First-principles data

## (0001)-oriented β-Si<sub>3</sub>N<sub>4</sub> capped with F and NH at respective areal densities of 6.0 and 6.0 per nm², etch step (*N)2(*NH)SiF + HF(g) + HF(g) → (*N)2SiF2···*NH2 + HF(g) (HF adding across the Si-N back bond (to *NH), with a second HF as the proton's relay), 1.50 nm² cell
r2SCAN+rVV10 results
Si-F distance at the transition state (a bond that the reaction forms): 2.39 Å
F-H distance at the transition state (a bond that the reaction forms): 1.14 Å
N-H distance at the transition state (a bond that the reaction forms): 1.07 Å
F-H distance at the transition state (a bond that the reaction breaks, shorter of two): 1.16 Å
F-H distance at the transition state (a bond that the reaction breaks, longer of two): 1.63 Å
TS imaginary frequency (lower bound): 201 1/cm

## dimer-reconstructed Si(100)-(2×1) surface with each dimer atom capped by one H, etch step (*O)(*Si)(*SiH)SiF + HF(g) → (*O)(*SiH)SiF2 + *SiH (HF breaking the Si-Si back bond; O inserted in one of its back bonds), 1.18 nm² cell
r2SCAN+rVV10 results
interatomic Si-F distance in the activated complex (bond made by the reaction): 1.93 Å
interatomic Si-H distance in the activated complex (bond made by the reaction): 1.96 Å
F-H separation at the saddle point (bond broken in the reaction): 1.04 Å
Si···Si separation in the transition state, a bond that is broken: 2.73 Å
lower bound on the magnitude of the transition-state imaginary frequency: 436 1/cm

## unpassivated Ru(0001) surface, reaction F* + SiF3* → SiF4 (ligand's removal by a reducing agent's fragment; following SiF4 → SiF3* + F*; the grafted Si is bonded to three Ru of the surface), 1.01 nm² cell
r2SCAN+rVV10 results
R(Si-F) in the transition-state geometry, new bond: 2.27 Å
TS bond length r(Si–Ru), shortest of 3 bonds broken in the reaction: 2.83 Å
TS bond length r(Si–Ru), longest of 3 bonds broken in the reaction: 4.37 Å
TS bond length r(F–Ru), shortest of 4 bonds broken in the reaction: 2.02 Å
TS bond length r(F–Ru), longest of 4 bonds broken in the reaction: 3.23 Å
lower bound on the TS imaginary frequency: 155 1/cm

## a-SiO<sub>2</sub> (4.1 F/nm²), etch step (*O)2SiF2 + HF(g) + HF(g) → (*O)SiF3 + *OH + HF(g) (HF breaking the Si-O back bond, with a second HF as the proton's relay), at the Si that starts bonded to F at 1.56, F at 1.58, O at 1.60 and O at 1.61 Å, whose 1.61 Å bond breaks, 1.45 nm² cell
r2SCAN+rVV10 results
remark: one patch of a glass that a learned potential made; one site of one small amorphous model; the surface is metastable, as it has a lower form
Si-F distance at the transition state (a bond that the reaction forms): 1.88 Å
F-H distance at the transition state (a bond that the reaction forms): 1.12 Å
O-H distance at the transition state (a bond that the reaction forms): 1.20 Å
F-H distance at the transition state (a bond that the reaction breaks, shorter of two): 1.15 Å
F-H distance at the transition state (a bond that the reaction breaks, longer of two): 1.18 Å
scissile Si–O bond length in the transition structure: 1.74 Å

## fluorine-terminated 4H-SiC(0001) with one Si-F bond per top-layer Si atom, etch step (*C)3SiF + HF(g) → (*C)2SiF2 + *CH (HF breaking the Si-C back bond), 0.98 nm² cell
r2SCAN+rVV10 results
remark: on the hexagonally stacked one of this polytype's two terraces
Si-F distance at the transition state (a bond that the reaction forms): 1.77 Å
C-H distance at the transition state (a bond that the reaction forms): 1.39 Å
scissile F–H bond length in the transition structure: 1.13 Å
scissile Si–C bond length in the transition structure: 2.21 Å
TS imaginary frequency (lower bound): 878 1/cm

## NH<sub>2</sub>/OH/NH-terminated a-Si<sub>2</sub>N<sub>2</sub>O (1.7, 3.4 and 3.4 groups/nm², respectively), etch step (*NH)(*O)SiF2 + HF(g) → (*O)SiF3···*NH2 (HF adding across the Si-N back bond; once the site has reacted with 1 HF), at the Si that starts bonded to F at 1.58, F at 1.60, O at 1.62 and N at 1.68 Å, 1.18 nm² cell
r2SCAN+rVV10 results
remark: one patch of a glass that a learned potential made; one site of one small amorphous model; the surface is metastable, as it has a lower form
Si-F distance at the transition state (a bond that the reaction forms): 2.18 Å
N-H distance at the transition state (a bond that the reaction forms): 1.30 Å
scissile F–H bond length in the transition structure: 1.13 Å
TS imaginary frequency (lower bound): 537 1/cm

## Ge(111) surface with each topmost Ge atom bonded to one H atom, etch step (*Ge)SiHF2 + HF(g) → *GeH + SiHF3(g) (HF breaking the last Si-Ge back bond), 1.25 nm² cell
r2SCAN+rVV10 results
Si-F distance at the transition state (a bond that the reaction forms): 1.91 Å
Ge-H distance at the transition state (a bond that the reaction forms): 1.83 Å
scissile F–H bond length in the transition structure: 1.21 Å
scissile Si–Ge bond length in the transition structure: 2.67 Å
TS imaginary frequency (lower bound): 924 1/cm

## 2×1-reconstructed Si<sub>0.5</sub>Ge<sub>0.5</sub>(100) surface, one F per dimer atom, etch step F(g) → F (on the site's own Si), with the surface's Ge-Si (the named bond) parted (the first reaction of F• near the Si-Ge dimer bond of (*Ge)2(*GeF)SiF), at a site where one Si atom starts bonded to F at 1.59, Ge at 2.38, Ge at 2.39, Ge at 2.46 Å, 1.22 nm² cell
r2SCAN+rVV10 results
remark: its electronic state is in doubt; one random arrangement of the alloy; the etchant has already bound at the start; the saddle may be that of another motion
interatomic Si-F distance in the activated complex (bond made by the reaction): 2.29 Å
lower bound on the magnitude of the transition-state imaginary frequency: 266 1/cm